With r2SCAN+rVV10, we obtain for wurtzite GaN with Sr on 4.17% of the cation sites and Sn on 4.17% of the cation sites (stress-free, one quasi-random Ga44Sr2Sn2N48 cell, single domain) (remark: not checked against measurements) an elastic tensor component C11 of 328 GPa, an elastic tensor component C12 of 131 GPa, an elastic tensor component C13 of 101 GPa, an elastic tensor component C33 of 354 GPa and an elastic tensor component C44 of 86 GPa.
With LDA, we obtain for orthorhombic Pca21 HfO2 in which Ce occupies 12.5% of the cation sites as a cluster of neighbouring dopants (stress-free, Hf28Ce4O64 cell, single domain, axis 1 the long one and 3 along the polarization as counted from fluorite) (remark: not checked against measurements) an elastic tensor component C11 of 395 GPa, an elastic tensor component C22 of 405 GPa, an elastic tensor component C33 of 392 GPa, an elastic tensor component C23 of 146 GPa, an elastic tensor component C13 of 139 GPa and an elastic tensor component C12 of 166 GPa.
Calculations on hafnium-doped wurtzite Al0.75Sc0.25N (6.25% of the cation sites) with 2.08% compensating cation vacancies (stress-free, one quasi-random Al32Sc12Hf3N48 cell, single domain) with r2SCAN+rVV10 (remark: not checked against measurements) yield an elastic tensor component C11 of 306 GPa, an elastic tensor component C12 of 154 GPa, an elastic tensor component C13 of 128 GPa, an elastic tensor component C33 of 219 GPa and an elastic tensor component C44 of 107 GPa.
With LDA, we obtain for o-HfO2 (Pca2₁, polar) ((101) film at -1% biaxial strain, single domain, axis 1 the long one and 3 along the polarization as counted from fluorite) (remark: not checked against measurements) an elastic tensor component C11 of 454 GPa, an elastic tensor component C22 of 417 GPa, an elastic tensor component C33 of 405 GPa, an elastic tensor component C23 of 145 GPa, an elastic tensor component C13 of 146 GPa and an elastic tensor component C12 of 190 GPa.
Calculations on polar orthorhombic (Pca21) HfO2 with Ca on 3.12% of the cation sites and Nb on 6.25% of the cation sites (stress-free, one quasi-random Hf29Nb2CaO64 cell, single domain, axis 1 the long one and 3 along the polarization as counted from fluorite) with r²SCAN (remark: not checked against measurements) yield an elastic tensor component C11 of 366 GPa, an elastic tensor component C22 of 403 GPa, an elastic tensor component C33 of 396 GPa, an elastic tensor component C23 of 129 GPa, an elastic tensor component C13 of 105 GPa and an elastic tensor component C12 of 139 GPa.
With LDA, we obtain for polar orthorhombic (Pca21) Hf0.5Zr0.5O2 with uncompensated vacancies on 3.12% of the O sites (stress-free, one quasi-random Hf16Zr16O62 cell, single domain, axis 1 the long one and 3 along the polarization as counted from fluorite) (remark: not checked against measurements) an elastic tensor component C11 of 406 GPa, an elastic tensor component C22 of 387 GPa, an elastic tensor component C33 of 343 GPa, an elastic tensor component C23 of 128 GPa, an elastic tensor component C13 of 129 GPa and an elastic tensor component C12 of 170 GPa.
Calculations on polar Pca2₁ Hf0.5Zr0.5O2 containing Bi on 12.5% of cation sites together with compensating O-site vacancies on 3.12% of O sites (stress-free, one quasi-random Hf14Zr14Bi4O62 cell, single domain, axis 1 the long one and 3 along the polarization as counted from fluorite) with HSE (remark: not checked against measurements) yield an elastic tensor component C11 of 248 GPa, an elastic tensor component C22 of 332 GPa, an elastic tensor component C33 of 330 GPa, an elastic tensor component C23 of 113 GPa, an elastic tensor component C13 of 71 GPa and an elastic tensor component C12 of 107 GPa.
With r²SCAN, we obtain for magnesium- and silicon-codoped wurtzite GaN, with 4.17% and 4.17% of cation sites occupied, respectively (stress-free, one quasi-random Ga44Mg2Si2N48 cell, single domain) (remark: not checked against measurements) an elastic tensor component C11 of 357 GPa, an elastic tensor component C12 of 131 GPa, an elastic tensor component C13 of 95 GPa, an elastic tensor component C33 of 392 GPa and an elastic tensor component C44 of 97 GPa.
Calculations on calcium- and hafnium-codoped wurtzite Al0.75Sc0.25N, with 2.08% and 2.08% of cation sites occupied, respectively (stress-free, one quasi-random Al34Sc12HfCaN48 cell, single domain) with HSE (remark: not checked against measurements) yield an elastic tensor component C11 of 319 GPa, an elastic tensor component C12 of 145 GPa, an elastic tensor component C13 of 129 GPa, an elastic tensor component C33 of 240 GPa and an elastic tensor component C44 of 102 GPa.
Calculations on polar orthorhombic (Pca21) ZrO2 with Y on 12.5% of the cation sites and compensating vacancies on 3.12% of the O sites ((111) film at +2% biaxial strain, one quasi-random Zr28Y4O62 cell, single domain, axis 1 the long one and 3 along the polarization as counted from fluorite) with r²SCAN (remark: not checked against measurements; the polar phase is strongly distorted; a more distorted form of the stress-free polar phase is lower) yield an elastic tensor component C11 of 247 GPa, an elastic tensor component C22 of 333 GPa, an elastic tensor component C33 of 350 GPa, an elastic tensor component C23 of 107 GPa, an elastic tensor component C13 of 67 GPa and an elastic tensor component C12 of 87 GPa.
Calculations on wurtzite GaN with La on 41.7% of the cation sites (stress-free, one quasi-random Ga28La20N48 cell, single domain) with LDA (remark: not checked against measurements) yield an elastic tensor component C11 of 131 GPa, an elastic tensor component C12 of 87 GPa, an elastic tensor component C13 of 94 GPa, an elastic tensor component C33 of 176 GPa and an elastic tensor component C44 of 28 GPa.
With HSE, we obtain for polar orthorhombic (Pca21) HfO2 with Ni on 3.12% of the cation sites and compensating vacancies on 1.56% of the O sites (stress-free, one quasi-random Hf31NiO63 cell, single domain, axis 1 the long one and 3 along the polarization as counted from fluorite) (remark: not checked against measurements) an elastic tensor component C11 of 358 GPa, an elastic tensor component C22 of 404 GPa, an elastic tensor component C33 of 405 GPa, an elastic tensor component C23 of 130 GPa, an elastic tensor component C13 of 104 GPa and an elastic tensor component C12 of 135 GPa.